Calculations on the gas-phase dissociative ionization e⁻ + SiCl3(OtBu) → SiCl3⁺ + OtBu + 2 e⁻ with r2SCAN-D4//ωB97X-D3(BJ) (remark: not checked against measurements) yield a thermochemical threshold at 0 K of 12.72 eV. Calculations on the etch step *Ir + *Br → IrBr(g) (the Ir is an adatom, and takes Br from the terrace) on Ir(111) with 1.0 Br per nm² on its terrace (1.02 nm² cell) with RPBE//r2SCAN+rVV10 (remark: not checked against measurements; the open-shell product is less sure) yield a largest cumulative energy rise from any state to a later one on the reaction and desorption pathway of 4.09 eV. With r2SCAN+rVV10, we obtain for an unsupported ultrathin film of rutile-phase TiO2 (P42/mnm) consisting of 16 cation planes parallel to (001) (bare) (remark: not checked against measurements; these methods wrongly put other TiO2 phases below rutile) an energy above the bulk P42/mnm rutile phase of 280.4 meV per cation. Calculations on Ru(tmm)(CO)2 adsorbed on Ru(10-11) (tmm: trimethylenemethane) with optB88-vdW//rev-vdW-DF2 (remark: the same calculation in rev-vdW-DF2 missed its lab check) yield a formation energy taking Ru(s), CH4(g), H2O(g) and H2(g) as the reference states of 4.49 eV. With RPBE//rev-vdW-DF2, we obtain for Co/Si-terminated CoSi(100) with adsorbed CH3C(CH3)NCCH (remark: the same calculation in rev-vdW-DF2 missed its lab check on binding energies) a Gibbs adsorption energy within the harmonic approximation at 200 °C and 10 Pa of 0.18 eV, a Gibbs adsorption energy within the harmonic approximation at 300 °C and 10 Pa of 0.49 eV and a Gibbs adsorption energy within the harmonic approximation at 400 °C and 10 Pa of 0.81 eV. With HISS, we obtain for Sn on Si's site next to a vacancy of Si in diamond cubic Si in Fd-3m (net spin 1 μB at charge +1 and 2 μB at charge 0) (remark: it has rearranged away from the named sites; the spin is unsure; such values missed their lab check) a free-to-bound emission linewidth at 0 K (electron capture in charge state +1) of 0.09 eV. Calculations on a Ga atom (bonded to 4 O at 1.84 to 1.87 Å; 3.9 Å into the amorphous InGa3Zn2O8 from the interface) in a stack of amorphous HfO2 on amorphous InGa3Zn2O8 with HSE06 (remark: one small model of the interface) yield a ground-state IAO charge of Ga of 1.08 e. With r2SCAN on r2SCAN+rVV10 geometries, we obtain for a polar o-phase (Pca21) HfO2 (011) film with 8 layers of metal ions and vacuum on both sides (polar axis c, with 2 H2O taken up on each face per 37 Å² cell) (remark: not checked against measurements) an E(parent bulk) − E(monoclinic P21/c bulk) of 61.7 meV per cation. Calculations on the reaction O-H* + O-Mg(C5H5)* → (O)2Mg* + CpH (later ligand exchange; following O-H* + MgCp2 → O-Mg(C5H5)* + CpH; the grafted Mg is bonded to one O and one OH of the surface) on a-InGaZnO4 surface, OH coverage 6.9 nm⁻² (1.16 nm² cell) with RPBE//r2SCAN+rVV10 (remark: r2SCAN+rVV10 missed its lab check on barriers; may be largely strain; one patch of a glass that a learned potential made) yield an activation energy of 0.61 eV, a backward barrier from the adsorbed products of 0.35 eV and a max(Ej − Ei) over all states i and later states j of the reaction path, including the desorbed state of 0.66 eV. Calculations on one additional Al atom in an amorphous borosilicate network with four B atoms per 15 Si atoms (charge +3, Fermi level at mid-gap, mean over cells' lowest sites) with r2SCAN+rVV10 on r2SCAN geometries (remark: not checked against measurements; the glass is a bond-switching model) yield an incorporation energy with respect to bulk Al of 4.47 eV and a solution energy relative to a free aluminum atom of 0.74 eV. Calculations on a Ti vacancy in a stack of monoclinic ZrO2(010) between TiN(001) electrodes (in the electrode's outer plane at interface 1, at a site bonded to 5 N + 1 O, 9.2×10¹³ per cm²) with r2SCAN (remark: one site in one model; includes a wider rearrangement of the stack; not checked against measurements) yield a formation energy at the electrode's Fermi level (against hcp Ti) of 4.01 eV. With transition-state theory on r2SCAN+rVV10, we obtain for the reaction Si-O + H2 → Si-H + H-O of one molecule with one Si-O bond in amorphous phase of SiO2 (at one 1.62 Å bond picked as typical, with the attacked Si bonded to 4 O, and the leaving O to 2 Si at an angle of 139° to the bond) (remark: not checked against measurements; a learned potential made the glass; the highest of 2 saddles; no tunnelling or back reaction) a log10(A/s⁻¹) at 900 °C (ZPE term included in A) of 11.0.